DFT results

According to RPBE//r2SCAN+rVV10, the reaction N-H* + SiBr4 → N-SiBr3* + HBr (first ligand exchange) on (0001)-oriented beta-Si$_{3}$N$_{4}$ with surface concentrations of 6.0 NH$_{2}$/nm2 and 6.0 NH/nm2 (simulation cell of area 1.50 nm²) (remark: r2SCAN+rVV10 missed its lab check on barriers) has an activation energy, taken as the largest minimum-to-saddle rise of 1.01 eV, an E$_{TS}$ relative to the separated reactants of 1.29 eV and an E$_{a}$,rev, largest minimum-to-saddle rise of 0.17 eV. At the r2SCAN+rVV10 level, the etch step H(g) → H (on the site's neighbour Ge), with the surface's Ge-Ge parted (the first reaction of H• near the Ge-Ge back bond of (*Ge)(*Si)(*SiF)GeF) on Si0.5Ge0.5(100)-(2×1), with one F on each dimer atom (near the site: one Ge that starts bonded to Si at 2.37, Ge at 2.43, Ge at 2.45 and Ge at 2.45 Å, 1.22 nm² cell) (remark: this method missed its lab check on barriers; another bond may react more easily; no saddle was found; one random arrangement of the alloy; semilocal DFT tends to lower or remove radicals' barriers) shows a ΔE‡ relative to the initial state of the path of 0.00 eV. At the ωB97M-V//r2SCAN+rVV10 level, the reaction N2H4(g) + C2H5* → N2H3* + C2H6(g) (exchange with a surface group; the molecule's H atom bonds to the surface group's C atom, and the rest of the molecule stays on the surface) at a surface Ga atom on otherwise hydrogen-covered GaN(0001) surface (θ(H) = 3/4, H adsorbed on a neighbouring Ga atom, in-plane cell area 1.05 nm²) (remark: not checked against measurements; the barrier may be largely the molecule's release from another site) shows an activation energy with respect to the adsorbed reactant of 1.72 eV, a transition state energy with respect to the isolated reactants of -0.22 eV and a barrier for the back reaction of the adsorbed products of 0.43 eV. At the rev-vdW-DF2//r2SCAN+rVV10 level, the ligand transfer O* + Hacnac → O-H* + acnac* (acnac = 4-iminopent-2-en-2-olate), which hands acnac to a top Al atom (originally bonded to 3 O) on adsorbate-free amorphous Al$_{2}$O$_{3}$ (cell area 1.11 nm²) (remark: not checked against measurements; one patch of a glass that a learned potential made) shows a reaction barrier with respect to the adsorbed reactant of 0.20 eV, a TS energy relative to separated reactants of -1.75 eV, a reverse barrier of 0.49 eV and an effective barrier, defined as the largest rise from any state to a later state of 0.20 eV. According to HSE06-D3(BJ)//r2SCAN+rVV10 with a ωB97M-V cluster correction, the reaction O-H* + SiH3(NsBu2) → O-SiH2(NsBu2)* + H2 (first ligand exchange; NsBu2 = di-sec-butylamido) on (101) surface of α-cristobalite SiO$_{2}$ with 4.9 Q³ silanols per nm² (simulation cell of area 1.63 nm²) (remark: r2SCAN+rVV10 missed its lab check on barriers) has a ΔE‡ relative to the adsorbed reactants of 1.65 eV, an E$_{TS}$ relative to the separated reactants of 0.86 eV, a transition-state energy relative to the adsorbed products of 2.48 eV and an overall ΔE‡ including the desorption step (greatest rise from any state to any that follows it) of 1.65 eV. According to r2SCAN+rVV10, the reaction H(g) + CH3* → CH4(g) (abstraction by a radical) at a surface Si atom on 3C-SiC(001) (2×1), H-covered apart from the site (neighbouring Si capped by H, 1.52 nm² simulation cell) (remark: this method missed its lab check on barriers; a higher saddle may lie on the way; the surface has already gained unpaired spins) has an activation energy with respect to the adsorbed reactant of 1.34 eV. At the rev-vdW-DF2//r2SCAN+rVV10 level, the etch step Cl(g) → Cl (on its neighbour Si), with the surface's Si-Si parted (the first reaction of Cl• near the C-Si back bond of (*Si)2CCl2; once the site has reacted with 1 Cl2; C in place of the reacting Si atom) on silicon (100)-(2×1) with a single chlorine on each dimer atom (cell area 1.18 nm²) (remark: r2SCAN+rVV10 missed its lab check on barriers; a lower path may exist; a structure isn't fully relaxed; another bond may react more easily; includes the strain of a crowded layer; its electronic state is in doubt; semilocal DFT tends to lower or remove radicals' barriers; the etchant has already bound at the start; the path was followed in a higher electronic state; the saddle may be that of another motion) shows a reaction barrier with respect to the adsorbed reactant of 0.10 eV and an effective barrier, defined as the largest rise from any state to a later state of 0.10 eV. According to rev-vdW-DF2//r2SCAN+rVV10, the reaction SiHCl3(g) → SiCl3* + H* (dissociative adsorption; SiCl3 goes to the Ge rest atom and H to the Ge adatom) at an adatom and the nearest rest atom (bare Ge and bare Ge) on unpassivated Ge(111)-2×2 surface with germanium adatoms (surface supercell of 1.66 nm²) (remark: r2SCAN+rVV10 missed its lab check on barriers) has an activation energy with respect to the adsorbed reactant of 0.61 eV, a transition state energy with respect to the isolated reactants of 0.22 eV, a reverse barrier of 0.40 eV and an energetic span of the reaction path (largest rise from any state to a later one) of 0.61 eV.